Calculated properties

O-vacancy defect in an a-Ga-Zn-O film composition of Ga:Zn = 1:2 (atomic), 156-atom sample no. 3, Fermi level at the conduction band minimum, against ½O2 by HISS (remark: a learned potential made the glass; not checked against measurements; corrected for the glass's own relaxation) → min. E_f over sites (charge state +2) 4.22 eV
amorphous SiO2 of low density, reaction Si-O + H2 → Si-H + H-O of one molecule with one Si-O bond, at one 1.64 Å bond picked for a low product, with the attacked Si bonded to 4 O, and the leaving O to 2 Si at an angle of 134° to the bond by r²SCAN+rVV10 (remark: the glass is a bond-switching model) → ZPE correction to the energy of the unreacted molecule next to the bond (relative to the free gas and bare glass) 0.04 eV, ZPE(TS) − ZPE(free gas) − ZPE(empty glass) 0.12 eV, zero-point vibrational energy correction to the reaction energy (isolated molecule and bare glass as reactants) 0.25 eV
one-layer-thick 2D MoS2, one impact of a neutral 5 eV F atom, incident along the normal, aimed at a point 0.1 Å from the highest Mo atom, on a line that passes 1.77 Å from S at the top and 1.80 Å from S at the top, slab at 0 K, depths below the host's highest atom, negative above it by r²SCAN molecular dynamics (remark: one trajectory, not a mean) → projectile–nearest-atom separation at 1.2 fs 3.28 Å, projectile–nearest-atom separation at 9.6 fs 2.77 Å, projectile–nearest-atom separation at 18.1 fs 2.31 Å, projectile–nearest-atom separation at 27.3 fs 1.93 Å, projectile–nearest-atom separation at 48.3 fs 1.90 Å, projectile–nearest-atom separation at 81 fs 2.15 Å
Si2N2O in Cmc21, Cr on Si's site, charge +1, spin 1/2, about C1 symmetry, nucleus: Si with 1 O at 1.61 Å and 3 N at 1.71 to 1.75 Å, 3.12 Å from the atom with the most spin by PBEsol on HSE06 geometries → spin-up minus spin-down electron count in the atom's Voronoi cell 0.009 electrons
rutile germanium dioxide, N-on-O substitution (NO), net spin 1 μB at charge 0 and 0 μB at charge -1 by DD-r²SCAN (remark: such values missed their lab check) → spectral width of the emission at T = 0 K (h⁺ capture, initial q = -1) 0.65 eV
orthorhombic Pca2₁ ZrO2, (101) film at -3% biaxial strain, lowest unconstrained path found for polarization reversal in 32 formula units by HSE06 on r²SCAN+rVV10 geometries → calculated energy band gap (at the transition state) 5.8 eV
H-terminated Ge(110) with one H per top-layer Ge atom, etch step (*Ge)(*GeH)GeCl2 + Cl(g) → (*GeH)GeCl3 + *Ge• (Cl• breaking the Ge-Ge back bond; once the site has reacted with 1 HCl), 1.36 nm² cell by r²SCAN+rVV10 (remark: this method missed its lab check on barriers; no saddle was found; semilocal DFT tends to lower or remove radicals' barriers) → activation energy from the initial state 0.00 eV
Rh(CH2CHCH2)3* + H* → Rh(CH2CHCH2)2* + CH3CHCH2* on Rh(211) (11.2 H/nm² precoverage), 1.78 nm² cell by rev-vdW-DF2 (remark: a lower path, on which other bonds change too, may exist; the barrier may be too low, as DFT didn't follow the whole path) → length of the breaking Rh-C bond in the transition state 2.32 Å, C–H distance in the transition state, forming bond 1.59 Å, imaginary frequency of the transition state (magnitude, rigid slab) 887 cm-1, net Bader charge of the adsorbate at the transition state -0.02 e, ZPE correction to Ea,fwd -0.07 eV
regular Si-O bond near the interface of amorphous SiO2 on β-Ga2O3(-201), 1.7 Å into the amorphous SiO2 from interface 1, total charge 0, reaction: Si-O + a free H atom → Si• + H-O by DFT-r2SCAN (remark: one path at one site in one model; the bonds that change differ from those named; an end point may not be fully relaxed; a higher saddle may be missing; more than one step, with one saddle converged; the path dips below its start; the reactants have a lower arrangement; not checked against measurements) → forward activation energy 0.67 eV
(001)Si/Al2O3 structure, O atom (bonded to 2 Al at 1.70 to 1.71 Å with an angle of 137°; 6.1 Å from the defect's centre; 3.6 Å into the amorphous Al2O3 from the other interface) at an O vacancy (charge 0; 6.7 Å into the amorphous Al2O3 from the interface) in a stack by HSE06 ΔSCF (remark: atoms' shifts narrowly missed their lab check; one small model of the interface; includes a wider rearrangement of the stack) → O 1s binding energy shift with respect to the same atom without the defect -0.14 eV
zinc-blende SiGe in F-43m, Zn on Si's site, an ordered alloy, charge -1, spin 1/2, about Cs symmetry, nucleus: Ge with 4 Si at 2.40 to 2.41 Å, 3.89 Å from the atom with the most spin by DD-PBE0 on HSE06 geometries (remark: probably depends on the cell's size; the isotropic part lacks core polarization) → isotropic component of the germanium-73 hyperfine tensor -2.90 MHz, ⁷³Ge dipolar hyperfine constant T (A∥ = a_iso + 2T) -1.71 MHz
gaseous CBr2, name: dibromomethylene by binary-encounter-Bethe (BEB) theory on G0W0 levels//ωB97X-D3(BJ) (remark: this method missed its lab check) → maximum of the total ionization cross section σ_ion(E) for electron collisions 10.4 Å²